crystal, space group, theory, mean atomic volume [Å^3/atom]
orthorhombic BaCaMn₂As₄, Pmn2₁, r²SCAN, 23.4
GaBN2, Pna21, GGA-PBE, 8.5